Computed values

MgTeO<sub>3</sub> (space group P-31c, trigonal); r2SCAN+rVV10; mass per unit volume 4.54 g/cm^3; E<sub>hull</sub> (compound itself excluded from the hull) 25 meV atom⁻¹; cohesive energy 4.51 eV per atom
CaGeO<sub>2</sub>(O<sub>2</sub>) (space group P2/c, monoclinic); DFT-r2SCAN; mass per unit volume 3.56 g/cm^3; E<sub>hull</sub> (compound itself excluded from the hull) 239 meV atom⁻¹; cohesive energy 4.77 eV per atom
PaSc<sub>3</sub>Ir<sub>3</sub>PtSb<sub>3</sub>Te (space group R3m, rhombohedral); DFT-r2SCAN; mass per unit volume 10.27 g/cm^3; cohesive energy 5.67 eV per atom
K<sub>2</sub>IF (space group P4/nmm, tetragonal); DFT-r2SCAN; mass per unit volume 2.99 g/cm^3; cohesive energy 3.27 eV per atom
AlRuVO<sub>5</sub> (space group P2/c, monoclinic); r2SCAN+U; mass per unit volume 5.60 g/cm^3; E<sub>hull</sub> (compound itself excluded from the hull) 44 meV atom⁻¹
B19 VPt; DFT-r2SCAN; mass per unit volume 14.26 g/cm^3; cohesive energy 5.84 eV per atom; total density of states (TDOS) at E<sub>F</sub> 0.851 per eV per atom
LuAl<sub>3</sub>O<sub>6</sub> (space group C2/c, monoclinic); r2SCAN+rVV10; mass per unit volume 5.62 g/cm^3; E<sub>hull</sub> (compound itself excluded from the hull) 55 meV atom⁻¹; cohesive energy 6.77 eV per atom
HfZr<sub>8</sub>Os<sub>3</sub>B<sub>12</sub> (space group Pmmm, orthorhombic); DFT-r2SCAN; mass per unit volume 9.21 g/cm^3; E<sub>hull</sub> (compound itself excluded from the hull) 39 meV atom⁻¹; cohesive energy 7.20 eV per atom; total density of states (TDOS) at E<sub>F</sub> 0.16 per eV per atom
AlO(NO<sub>3</sub>) (space group Pbca, orthorhombic); r2SCAN+rVV10; mass per unit volume 2.76 g/cm^3; E<sub>hull</sub> (compound itself excluded from the hull) 9 meV atom⁻¹; cohesive energy 4.84 eV per atom
Cr<sub>2</sub>Sn (space group P4/nmm, tetragonal); r2SCAN+rVV10; mass per unit volume 7.03 g/cm^3; cohesive energy 3.50 eV per atom; total density of states (TDOS) at E<sub>F</sub> 0.474 per eV per atom
TiW<sub>3</sub>Si<sub>2</sub> (space group C2/c, monoclinic); DFT-r2SCAN; mass per unit volume 12.49 g/cm^3; E<sub>hull</sub> (compound itself excluded from the hull) 26 meV atom⁻¹; cohesive energy 6.67 eV per atom; total density of states (TDOS) at E<sub>F</sub> 0.59 per eV per atom
Pd<sub>6</sub>C (space group C2/m, monoclinic); DFT-r2SCAN; mass per unit volume 11.04 g/cm^3; cohesive energy 4.56 eV per atom; total density of states (TDOS) at E<sub>F</sub> 0.344 per eV per atom
YGa(BO<sub>3</sub>)<sub>2</sub> (space group C2, monoclinic); r2SCAN+rVV10; mass per unit volume 4.31 g/cm^3; E<sub>hull</sub> (compound itself excluded from the hull) 119 meV atom⁻¹; cohesive energy 6.50 eV per atom
SnSi3 (space group P-3); DFT-r2SCAN; mass per unit volume 3.58 g/cm^3; E<sub>hull</sub> (compound itself excluded from the hull) 104 meV atom⁻¹; cohesive energy 4.21 eV per atom; total density of states (TDOS) at E<sub>F</sub> 0.09 per eV per atom
Co<sub>4</sub>Rh<sub>5</sub>Pt (space group Amm2, orthorhombic); DFT-r2SCAN; mass per unit volume 12.03 g/cm^3; E<sub>hull</sub> (compound itself excluded from the hull) 46 meV atom⁻¹; cohesive energy 5.19 eV per atom; total density of states (TDOS) at E<sub>F</sub> 0.73 per eV per atom
Cu<sub>4</sub>IrO<sub>4</sub> (space group Fmmm, orthorhombic); DFT-r2SCAN; mass per unit volume 8.55 g/cm^3; E<sub>hull</sub> (compound itself excluded from the hull) 58 meV atom⁻¹; cohesive energy 4.41 eV per atom; total density of states (TDOS) at E<sub>F</sub> 0.21 per eV per atom